Computed values

hP6-WB₂
functional: phonons alone in PBEsol, at 300 K
mean free path of electrons at 300 K: 28.8 nm

Hf4C3N (Pm-3m)
functional: phonons alone in PBEsol, at 300 K
mean free path of electrons at 300 K: 12.8 nm

Ce2GeSi3 (P-6m2)
functional: phonons alone in PBEsol, at 300 K
mean free path of electrons at 300 K: 6.2 nm

Sc₄H₇ (P-43m, #215)
functional: phonons alone in PBEsol, at 300 K
mean free path of electrons at 300 K: 11.6 nm

LiNiAlSi (F-43m, #216)
functional: phonons alone in PBEsol, at 300 K
mean free path of electrons at 300 K: 14.5 nm

Ir₃AgZn₂Al₂ (P4/mmm, #123)
functional: phonons alone in PBEsol, at 300 K
mean free path of electrons at 300 K: 27.6 nm

SrPt2Zn3 (P6/mmm)
functional: phonons alone in PBEsol, at 300 K
mean free path of electrons at 300 K: 10.5 nm

rock-salt SnSb
functional: phonons alone in PBEsol, at 300 K
mean free path of electrons at 300 K: 10.5 nm